{"formula": "PdSiTa", "sg": "No. 62", "xc": "PBEsol", "density of states within about 0.4 eV of the Fermi level [states/eV per atom]": 0.520, "shear modulus (Hill average) [GPa]": 89.63, "Young's modulus (Hill average) [GPa]": 237.3, "Poisson's ratio (Hill average)": 0.324, "longitudinal speed of sound in a polycrystal [km/s]": 5.388, "transverse speed of sound in a polycrystal [km/s]": 2.752}
{"formula": "Ag₂Rb₂SeTe", "sg": "No. 187", "xc": "r²SCAN", "density [g/cm³]": 5.107, "mean distance to the nearest neighbour [Å]": 3.021, "lattice constant a [Å]": 4.702, "lattice constant c [Å]": 10.08, "mean distance from the Rb site to its 12 nearest neighbours [Å]": 3.704}
{"formula": "LaTiNi2", "sg": "Amm2", "case": "on the lattice of LaScNi2", "xc": "PBEsol", "remark": "doubtful: the average over energy may be far from the value at the Fermi level itself, and can even change the other way", "density of states within about 0.2 eV of the Fermi level [states/eV per atom]": 1.100}
{"formula": "CaRh₃Sn₂", "sg": "No. 183", "xc": "HSE06", "computed band gap [eV]": 0.0}
{"formula": "TaRh3", "sg": "P63/mmc", "xc": "PBEsol+DMFT", "largest lasting moment of a d shell in the paramagnet [μB]": 0.074, "largest instantaneous moment of a d shell [μB]": 1.263, "mass enhancement of the quasiparticles": 1.126}
{"formula": "ZnGeN2", "sg": "I-42d", "case": "+1% biaxial strain in the (001) plane", "xc": "r²SCAN", "computed smallest direct gap [eV]": 1.947, "experiment": "unstrained ZnGeN2 (orthorhombic, Pna21): band gap 3.3 eV (direct)"}
{"formula": "Ba₂La₄O₇S", "sg": "No. 160", "case": "(0001) plane strained biaxially by +3%", "xc": "PBEsol", "lowest optical phonon at the zone centre (negative if imaginary) [cm⁻¹]": 52.73}
{"formula": "LiZrPdGa", "sg": "F-43m", "xc": "PET-OMAD-S (machine-learned potential)", "bulk modulus [GPa]": 116}